Calculated properties

crystal  space group  method  exfoliation energy (E<sub>exf</sub>) [meV/Å²]
ZrNBr (zirconium nitride bromide)  P-3m1, #164  r²SCAN+rVV10  16.2